Calculations on a Cl atom (in Cl2HOV; bonded to V; one of 2 alike) of the adsorbed product of the step O-VCl3* + H2O → O-VCl2(OH)* + HCl (earlier: VCl4 binds at O-H and loses Cl as HCl) on α-cristobalite SiO₂(101) slab with single (Q3) silanols at a coverage of 4.9 nm⁻² (coverage 0.61 per nm²) with r²SCAN on r²SCAN+rVV10 geometries (remark: the product may have lower forms) yield an atoms-in-molecules (AIM) charge on Cl in the ground state of -0.50 e, a Bader charge on core-ionised Cl, counting the hole's positive charge of 0.13 e, an extra electrons in the adsorbate's Bader volumes with the core hole relative to the ground state (overestimate of charge transfer) of 0.18 and a spread of the Cl 2p3/2 initial-state shifts across like atoms (highest minus lowest) of 0.24 eV.